r2SCAN+rVV10 predicts that Al1 N6 Sc4 Y1 (C2/m, no. 12) has a calculated maximum bandgap in the neighbourhood of the Fermi energy of 0.615 eV and a calculated energy of the lowest unoccupied state relative to the highest occupied state of 0.615 eV.